DFT results

* Cu₂PdGeSe₄ (#121), phosphorus on the selenium site (P_Se), substituted fraction x = 1/16: r²SCAN+rVV10 density of states within about 0.4 eV of the Fermi level 0.532 states/eV per atom
* PtAuBi₂(112̄0) surface (#166), 6.0 Å slab: HLE17 work function 5.05 eV
* trirutile-type nickel tantalate(1 0 0) surface, 4.7 Å slab: r2SCAN electron affinity 4.95 eV
* MnNi2Ga3 (P4/mmm), (110) surface, 5.8 Å film: PBEsol density of states within about 0.2 eV of the Fermi level 0.594 states/eV per atom, largest spin moment on one atom 3.388 μB
* Co₃Cu₂ (#8), neutral vacant cobalt site (Va_Co) (site 5 of 6), 30-atom host supercell: r2SCAN mean outward shift of the defect site's first shell of neighbours -0.014 Å, largest shift of a host atom 0.058 Å
* ferberite (FeWO4) (P2/c), (001) surface, 7.4 Å film: PBEsol work function 5.80 eV
* Pd₅SnTeSe (#65): r²SCAN+D3(BJ) energy of formation -0.43 eV/atom
* SrLa2P2N6 (P-1), neutral P vacancy, 33-atom cell, from the pure elements: PBEsol defect formation energy 4.89 eV
* 4Hb-TaS2 (P63/mmc), Br substituting for S (site 1 of 2), 1 in 24: HSE06+D3(BJ) density of states within about 0.4 eV of the Fermi level 0.428 states/eV per atom
* Hf₄Cr₃C₂N₅ (#160), zirconium on the hafnium site (Zr_Hf) (site 3 of 4), x_Zr = 8.33%: LDA density of states within about 0.4 eV of the Fermi level 0.426 states/eV per atom, spin polarisation near the Fermi level 26.09 %, net spin moment of the cell 16.16 μB, largest spin moment on one atom 2.015 μB
* Ta₃Nb₃W₂C₄ (#156): r²SCAN+SOC density of states within about 0.4 eV of the Fermi level 0.344 states/eV per atom
* YNi2Zn (Pmma), Pd substituting for Ni (11-fold site), 25% Pd: HSE06 density of states within about 0.4 eV of the Fermi level 0.472 states/eV per atom
* FeB-type zirconium monogermanide: BEEF-vdW (remark: doubtful: it includes the strain energy of another functional's geometry) energy of formation -0.76 eV/atom
* Mg2AuAg (Fm-3m), Li substituting for Mg, 1 in 16: r2SCAN lattice constant a 6.543 Å, mean distance from the doped site to its 8 nearest neighbours 2.802 Å, change in volume per atom -0.778 %
* CsCrVCl6 (P312): r2SCAN lattice constant a 6.281 Å, lattice constant c 7.922 Å, density 2.752 g/cm³, mean distance to the nearest neighbour 2.507 Å, shortest distance between two atoms 2.376 Å
* FeSN (#31): r2SCAN density of states within about 0.4 eV of the Fermi level 0.213 states/eV per atom, spin polarisation near the Fermi level -42.49 %, shear modulus (Hill average) 155.1 GPa, Young's modulus (Hill average) 368.8 GPa, highest zone-centre vibration of the computed cell 748.9 cm⁻¹, largest spin moment on one atom 0.844 μB
* Cs₂CuAuCl₆(1 0 0) surface (#139), 14.2 Å slab: optB88-vdW (remark: doubtful: it includes the strain energy of another functional's geometry) surface energy 0.26 J/m2
* Li₂RhGa (#216), neutral vacant rhodium site (Va_Rh), supercell size: 32 atoms, reference: pure elements: vdW-DF (remark: doubtful: it includes the strain energy of another functional's geometry) defect formation energy 1.39 eV
* Fe₂Ir (#12): PBEsol (remark: doubtful: it relaxed to a cell whose proportions differ from the given one's by over 8%; without LO-TO splitting) top optical phonon 311 cm-1
* IrPt₂S₆ (#12), 2D sheet, 1 ML: rVV10 energy of formation -0.30 eV/atom
* BaAl₄O₇ (#176): HISS shear modulus (Hill average) 99.15 GPa, Young's modulus (Hill average) 250.4 GPa, elastic constant C11 310.9 GPa, elastic constant C12 134.5 GPa, elastic constant C13 82.51 GPa, elastic constant C33 361.5 GPa
* Ba₂PtPd₃Ga₄ (#21), cadmium on the palladium site (Cd_Pd) (5-fold site), substituted fraction x = 1/9: PBEsol substitution energy 0.97 eV
* PdAu₂Ag₅ (#55), nickel on the silver site (Ni_Ag) (site 1 of 3), x_Ni = 10%: LAK density of states within about 0.4 eV of the Fermi level 0.397 states/eV per atom
* BaCaIr₂N₂ (#115), neutral native iridium interstitial (Irᵢ), 24-atom host supercell: HSE06 density of states within about 0.4 eV of the Fermi level 0.220 states/eV per atom
* Cr₄SnSe₈ (#216), neutral tin antisite on the selenium site (Sn_Se) (3-fold site), supercell size: 26 atoms, reference: pure elements: LDA (remark: doubtful: it includes the strain energy of another functional's geometry) defect formation energy 2.08 eV
* NbPtCu (#187), neutral vacant platinum site (Va_Pt), 36-atom host supercell: r2SCAN mean outward shift of the defect site's first shell of neighbours -0.164 Å, largest shift of a host atom 0.847 Å
* Ca₂ZrO₄(0 1 0) surface (#55), 4.9 Å slab: MACE-MPA-0 (machine-learned potential) surface energy 1.08 J/m2
* Ir₃RhAl₄(1 0 0) surface (#139), 4.2 Å slab: r2SCAN work function 4.98 eV
* Zn₂Cr₃AlSe₈ (#166): HSE12 largest spin moment on one atom 3.159 μB
* Ca₂Ir₂In(1 0 0) surface (#127), 10.3 Å slab: LDA (remark: doubtful: it includes the strain energy of another functional's geometry) surface energy 1.52 J/m2
* Mn2Sb2O7 (Fd-3m), neutral O vacancy (4-fold site), 44-atom cell: HSE06 (remark: not the ground state) net spin moment of the cell 40 μB, largest spin moment on one atom 4.437 μB
* Ca2AlF8, (100) film, about 13 Å thick (on the ordered crystal's own axes): HSE06 density of states within about 0.2 eV of the Fermi level 0.420 states/eV per atom